DFT results

| compound | symmetry | functional | electronic permittivity by r2SCAN |
|---|---|---|---|
| Ba2HgTeO6 | I4/m | r2SCAN | 4.85 |
| CaCd2Sb2 | P-3m1 | r2SCAN | 13.34 |
| monoclinic BaAsS3 | P2_1/c, no. 14 | r2SCAN | 4.75 |
| Y2Pt2O7 | Fd-3m | r2SCAN | 6.38 |